Computed values

According to LDA, GePbCSn (space group R3m) has a D(E) averaged from about 0.2 eV below to about 0.2 eV above E_F of 0.281 states/eV per atom.